DFT results

We ran PBE on monoclinic ZrO2 (001) (P21/c) (5.2 Å slab) and found that its electron affinity is 3.09 eV. As measured, ZrO2 (phase not stated) has an electron affinity of 2.5 eV.
We ran optB88-vdW on an isolated sheet of PAsO4 (Pnma) (1-layer) and found that its electron affinity is 4.23 eV.